Formula & Symmetry & Method & Incompressibility [GPa] \\
\hline
lithium iridium sulfide LiIrS$_{2}$ & P$\bar{3}$m1 & HISS & 86 \\
Li-Cd-Sn compound Li$_{2}$CdSn & F$\bar{4}$3m & DFT (PBEsol) & 44 \\
titanium ruthenium carbide Ti$_{2}$RuC & P6$_{3}$/mmc & r2SCAN meta-GGA & 217 \\
Sr-Cd-Bi compound SrCd$_{2}$Bi$_{2}$ & P$\bar{3}$m1 & MACE-MPA-0 (machine-learned potential) & 30 \\